DFT results

- alpha-magnesium: r²SCAN R at λ = 450 nm 92 %, R at λ = 550 nm 92 %, R at λ = 633 nm 92 %, R at λ = 650 nm 92 %
- CaMg2Zn2Sn2 intermetallic (space group #166): r²SCAN R at λ = 450 nm 65 %, R at λ = 550 nm 62 %, R at λ = 633 nm 58 %, R at λ = 650 nm 58 %